Computed values

Task: estimate the r2SCAN with semicore states result for an O atom (bonded to 1 In, 1 Ga and 2 Zn at 1.85 to 2.51 Å) in InGaZnO4 (amorphous, low density, 5.24 g/cm³) (pristine structure from quench run 6) (remark: such values missed their lab check; a learned potential made the glass).
Answer: C_Q (e²qQ/h) of ¹⁷O 1.51 MHz

Q: What does transition-state theory on r2SCAN+rVV10 give for the reaction [C6H6N]* + Mo(CO)6 → [C6H6N]Mo(CO)5* + CO at a full inhibitor layer of aniline (bound by aniline + OH* → C6H6N* + H2O; 4.5 per nm²) on a-Al2O3 (7.2 OH/nm²) (1.11 nm² supercell, gas pressure 10 Pa) (remark: not checked against measurements; from a constrained structure, not a true saddle; one patch of a glass that a learned potential made; the final products' energy is unknown; the slab has a lower form; with estimated vibrations)?
A: The log10 of the net rate per site in s⁻¹ at 150 °C, ignoring competing reactions is -70.1, the log10 of the net rate per site in s⁻¹ at 250 °C, ignoring competing reactions is -56.8 and the log10 of the net rate per site in s⁻¹ at 350 °C, ignoring competing reactions is -47.7.

Task: estimate the HSE06 on r2SCAN+rVV10 geometries result for a free-standing (100) film of 6 cation layers cut from polar orthorhombic (Pca21) HfO2 (polar axis c, with 1 NH3 taken up on each face per 25 Å² cell) (remark: not checked against measurements; sensitive to the arrangement of H; the k-mesh can miss a band edge).
Answer: E_vac − E_CBM(bulk) at the surface with the higher vacuum level 1.32 eV and EA (bulk band edge, lower-vacuum-level surface) 0.09 eV

Task: estimate the r2SCAN on r2SCAN+rVV10 geometries result for the adsorbed product of the step MoO2Cl2 → MoO2Cl* + Cl* on Cu(111) (clean surface) (surface coverage 1.14 nm⁻²) (remark: the product may have lower forms).
Answer: work function (WF) of the surface with the adsorbed species 5.26 eV

Task: estimate the r2SCAN with HSE06 band edges result for a F_{i} center in HfSiO4 (hafnium silicate) (I4_1/amd, No. 141) (optimal growth conditions for doping, F at -2.73 eV on a chemical-potential scale where the pure element is 0) (remark: a lower state may be missing; not checked against measurements).
Answer: defect formation energy of the +1 charge state for EF at the valence band edge 1.94 eV, defect formation energy of the -1 charge state for EF at the valence band edge 6.09 eV and E_form (EF at midgap) 2.47 eV

Q: What does HSE06 on r2SCAN+rVV10 geometries give for rock salt Al0.67Sc0.33N with Ca on 2.08% of the cation sites and Hf on 2.08% of the cation sites (stress-free, one quasi-random Al30Sc16HfCaN48 cell) (remark: this method missed its lab check)?
A: The calculated band-gap energy (counting any defect levels) is 2.30 eV.

Task: estimate the LAK on r2SCAN geometries result for a Ga atom (neighbours O at 1.82, 1.90, 1.92 and 1.96 Å; H at 1.75 Å; nearest metal Ga at 2.86 Å; 1.75 Å from the defect) at interstitial H (charge 0; as H on metal; nearest metals Ga at 1.8 Å, Ga at 2.2 Å, Ga at 2.6 Å, Ga at 2.8 Å and Ga at 3.4 Å) in Ga2O3 in the amorphous phase (remark: a learned potential made the glass; this form is never the stable one in HSE06).
Answer: s-like net spin within the atom's PAW radius -0.011 electrons, l = 1 projected spin population in the atom's PAW augmentation sphere 0.005 electrons and on-site d spin population (PAW sphere) 0.025 electrons

Task: estimate the r²SCAN result for an O atom (bonded to 4 In; 3.88 Å from the defect) at an O vacancy holding two H (charge +2; as one H on metal and a hydroxyl; the missing O was bonded to 4 In; nearest metals In at 2.1 Å, In at 2.3 Å, In at 2.6 Å, In at 2.6 Å and In at 3.3 Å) in In-Ga-Zn oxide (amorphous, 4:2:3 metal atomic ratio) (remark: not checked against measurements; a learned potential made the glass; without the cell's charged background, about 0.2 eV higher per unit of positive charge; with the core hole its sign may differ).
Answer: initial-state contribution to the O 1s binding energy shift from the average over O atoms in the defect-free film -0.03 eV and O 1s BE shift (initial state only, same atom, defective minus pristine) 0.11 eV

Q: What does r²SCAN give for Si3N4 (silicon nitride) (P6_3/m, No. 176) (β-Si3N4 type, under purely uniaxial compressive stress along [2-1-10]) (remark: the structure may change to another form before the highest stress)?
A: The compressive Cauchy stress at a compressive strain of 18.5% is 44.9 GPa, the compressive Cauchy stress at a compressive strain of 19% is 45.4 GPa, the compressive Cauchy stress at a compressive strain of 20% is 47.1 GPa, the compressive Cauchy stress at a compressive strain of 22% is 50.1 GPa, the compressive Cauchy stress at a compressive strain of 24% is 52.8 GPa and the compressive Cauchy stress at a compressive strain of 25% is 54.3 GPa.

Task: estimate the optB88-vdW//PBE0-D3(BJ) result for the gas-phase reaction Al(CH3CH(CH2)CH3)2F → AlH(CH3CH(CH2)CH3)F + CH3C(CH2)CH3 (remark: the same calculation in ωB97M-V missed its lab check on main-group barriers; the saddle lies below the separated products).
Answer: single-step activation enthalpy at 298 K 94.7 kJ/mol

Task: estimate the CCSD(T)//ωB97X-D3(BJ) result for the gas-phase dissociative ionization e⁻ + Bi(vinyl)2 → Bi(vinyl) + C2H3⁺ + 2 e⁻ (remark: not checked against measurements).
Answer: reaction threshold energy from thermochemistry at 0 K 10.74 eV

Task: estimate the optB88-vdW//rev-vdW-DF2 result for the reaction Ti(N(CH3)2)(Cp)* → Ti(N(CH3)2)* + (Cp)* on Si-terminated C49-TiSi2(021) (axes a < c < b) (remark: the same calculation in rev-vdW-DF2 missed its lab check).
Answer: forward activation barrier from the adsorbed reactant 1.47 eV

Q: What does HSE06 on r2SCAN geometries give for the (111) intrinsic stacking fault in SiC (silicon carbide) (F-43m, No. 216) (in-plane biaxial strain of −2% (negative = compressive))?
A: The electron potential-energy step across the fault, towards the cation face is 0.215 eV.

Task: estimate the r2SCAN+rVV10 on rescaled r2SCAN geometries result for one B atom captured by the Ru monovacancy in RuAl (ruthenium aluminide) (Pm-3m, No. 221) (B with 7 Ru and 1 Al neighbors, one Al leaving its site to form the antisite Al_Ru, incl. vacancy formation, μ_B from B2H6 consumed and H2 released, μ_Ru from pure Ru) (remark: not checked against measurements).
Answer: heat of solution without zero-point correction 1.86 eV and heat of solution with the ZPE correction calculated in r2SCAN 1.47 eV

Task: estimate the ωB97M-V//ωB97X-D3(BJ) result for gaseous GaMe2(NC4H8) (name: dimethyl(pyrrolidino)gallium) (remark: not checked against measurements; the ion is at best metastable).
Answer: AEA -0.20 eV and first VDE of the corresponding monoanion 0.64 eV

Q: What does transition-state theory on rev-vdW-DF2//r2SCAN+rVV10 give for WCl5 adsorbed on a full inhibitor layer of acetic acid (bound by AcOH + OH* → C2H3O2* + H2O; 3.4 per nm²), less one molecule per cell, on a-SiO2 (4.1 OH/nm²) (cell footprint 1.45 nm²) (remark: not checked against measurements; one patch of a glass that a learned potential made; the slab has a lower form; with estimated vibrations)?
A: The Arrhenius parameter Ea of molecular desorption at 400 °C is 1.08 eV, the common logarithm of k_des in s⁻¹ for the molecularly adsorbed species leaving intact at 250 °C is 7.5, the common logarithm of k_des in s⁻¹ for the molecularly adsorbed species leaving intact at 400 °C is 9.8 and the common logarithm of k_des in s⁻¹ for the molecularly adsorbed species leaving intact at 550 °C is 11.3.

Q: What does HSE06 on r2SCAN geometries give for an O atom (bonded to 2 In and 1 Ga; to 3 In and 1 Ga without the defect; 3.20 Å from the defect) at interstitial H (charge -1; as a hydroxyl; nearest metals Ga at 2.5 Å, Ga at 2.6 Å, In at 2.8 Å, Ga at 3.1 Å and Ga at 3.1 Å) in In-Ga-Zn oxide (amorphous, 2:1:1 metal atomic ratio) (remark: such values missed their lab check; a learned potential made the glass; it may ionize in a larger cell; metals trap two of the electrons, and in HSE06 such forms are almost never as stable as charge +1; includes a lasting rearrangement of the glass)?
A: The C_Q (e²qQ/h) of ¹⁷O is 3.56 MHz.

Q: What does DD-RSH-CAM give for a Ni_{i} center in rutile tin dioxide (remark: a lower state may be missing; this method missed its lab check on levels)?
A: The no-phonon line energy for electron trapping by the defect in charge state +3 is 3.68 eV, the relaxation energy for electron capture in charge state +3 is 1.24 eV, the mean phonon energy of the q → q − 1 electron-capture transition with q = +3 is 80 meV, the lower limit of the Huang-Rhys parameter for electron capture at q = +3 is 15.4, the configuration-coordinate crossing-point barrier for electron capture by the +3 charge state is 1.21 eV and the free-to-bound emission peak (radiative electron capture, initial q = +3) is 2.44 eV.

Task: estimate the ωB97M-V//ωB97X-D3(BJ) result for TaOCl → TaCl + O (gas phase) (remark: not checked against measurements; a ground state's spin is unsure; spin-contaminated; lacks the spin-orbit correction).
Answer: bond dissociation energy D_0 8.02 eV

Task: estimate the r2SCAN+rVV10 result for Ru single atom + V_Se(top) in free-standing 1H-MoSe2 monolayer (at its adsorption site for approach from above, sheet supercell of 80 atoms).
Answer: HOMO level, with the atom-side vacuum level as zero -4.93 eV and E_LUMO − E_vac (atom side) -4.05 eV

Q: What does RPBE + transition-state theory with r2SCAN vibrations give for the Al adatom on Al-terminated D513 Ni2Al3(10-10) (ideal cut, lowest-energy termination) (remark: the same calculation in r2SCAN missed its lab check on pure metals' adatoms)?
A: The log10 of the single-defect diffusivity in the [010] direction in cm² s⁻¹ at 300 °C is -7.8.

Task: estimate the RPBE result for a Fe_{Co} center in B20 cobalt monosilicide (P2_13, No. 198) (remark: not checked against measurements).
Answer: relaxation volume 0.6 Å³, solute local moment 0.5 Bohr magnetons, difference in total spin moment between the defective and perfect supercells, M(defect) − M(perfect) 1.1 Bohr magnetons, strain derivative of the formation energy under tensile biaxial strain in the (001) plane -10 meV/% and dE_f/dε (uniaxial stress ∥ [100], tensile ε > 0) -4 meV/%

Task: estimate the r²SCAN result for N diffusion in bulk hcp Ru (remark: this method missed its lab check).
Answer: energy penalty for substitutional occupancy by N relative to its most stable state there 1.59 eV and ΔE(N_i) relative to the most stable N state there 0.00 eV

Q: What does DD-RSH-CAM give for a P_{Li} center in ferroelectric lithium tantalate?
A: The ε(4+/2+) − Ev is 4.46 eV and the Ec − ε(4+/2+) is 2.16 eV.

Q: What does CCSD(T)//ωB97X-D3(BJ) give for the gas-phase dissociation SbEt → Sb + C2H5 (remark: not checked against measurements)?
A: The bond dissociation energy D_0 is 1.83 eV.

Task: estimate the PBEsol ΔSCF on r2SCAN+rVV10 geometries result for a Ga atom (in C2H6Ga; bonded to 2 C, and to Si of the surface) of the adsorbed product of the step Si-H* + GaMe3 → Si-GaMe2* + CH4 on H–Si(100)(2×1) with one Si–H bond per dimer atom (surface coverage 0.85 nm⁻²) (remark: not checked against measurements; the product may have lower forms).
Answer: Ga 2p3/2 core-level shift with respect to Ga bound to 3 C in gaseous Ga(CH3)3 -1.40 eV

Q: What does r²SCAN give for Ta on Hf's site next to interstitial O in HfZrO4 (Pc) (polar orthorhombic phase, Hf and Zr in alternate (001) planes, charge +1, at a 3-fold site of O, C1 symmetry, atom: the defect's O, with 1 O, 2 Zr and 1 Hf as neighbours)?
A: The Einstein wavenumber ν̃_E in the stiffest direction with the remaining atoms held fixed is 701 cm⁻¹, the Einstein wavenumber along the intermediate principal axis (all other atoms fixed) is 556 cm⁻¹ and the lowest principal Einstein frequency of the atom with the rest of the lattice held fixed is 289 cm⁻¹.

Task: estimate the r2SCAN + Landauer transport result for F interstitial at the asymmetric Σ75 (3 -4 0)/(2 -11 10) grain boundary in bcc Mo (52.2°) (ML-potential energy ranking 67 of 129 (1 = lowest energy), solute loading 0.67 atoms per nm²) (remark: this method missed its lab check on pure metals' clean boundaries).
Answer: added area-specific resistance vs. the undoped boundary 0.072 fΩ m², RA 1.02 fΩ m², average electron reflection coefficient, incident from the (3 -4 0) grain 54.8 %, average electron reflection coefficient, incident from the (2 -11 10) grain 54.1 % and conductance per area from the Landauer formula 0.5360 ×10¹⁵ S/m²

Q: What does ωB97M-V/C-PCM//B3LYP-D4 give for aqueous-phase rupture of the Ta–O linkage in TaO(OH)2-OTaO(OH)2, a cluster mimicking Ta2O5, by a pair of HF molecules (3 extra explicit H2O, [preassociated etchant] = 1 M, via initial coordination of the entering group to the metal) (remark: this method missed its lab check; in ωB97M-V/SMD it lies below a neighboring minimum, so is no barrier from that side; includes the metal's uptake of water; the metal may hold too few waters; forms with a further bridge, which can be much lower, were left out)?
A: The Gibbs free energy of TS3 (2 H transfers) relative to the separated reactants at 25 °C is -143.5 kJ/mol and the ΔG(TS6, Ta–O cleavage) vs. separated reactants at 25 °C is -144.0 kJ/mol.

Task: estimate the B2GP-PLYP-D3(BJ)//ωB97X-D3(BJ) result for the gas-phase dissociation SnMe3(SiCl3) → SnMe2(SiCl3) + CH3 (remark: not checked against measurements).
Answer: bond dissociation energy D_0 2.86 eV

Q: What does r2SCAN+rVV10 give for ZrO2:Sm (18.8 cat%) in the monoclinic P21/c phase with compensating V_O on 4.69% of sites (zero pressure, one Zr26Sm6O61 SQS)?
A: The crystal density is 6.053 g/cc and the effective polar optical phonon frequency is 327 cm⁻¹.

Task: estimate the ωB97M-V//PBE0-D3(BJ) result for the gas-phase reaction AlH2(NH2) → AlH2 + NH2 (remark: not checked against measurements).
Answer: bond dissociation enthalpy at 298 K 465.7 kJ/mol, ΔG_rxn at 298 K and 1 bar 419 kJ/mol, ΔG_rxn at 500 K and 1 bar 387 kJ/mol and ΔG_rxn at 700 K and 1 bar 356 kJ/mol